Simulation summary

With rVV10, we obtain for V₂Sn₃S₁₀ (No. 12) a net magnetic moment of 0.13 μB per atom.

Calculations on the (110) facet of TiRuCoGe (No. 216) (6.3 Å thick film) with PBEsol yield a net magnetic moment of 0.00 μB per atom.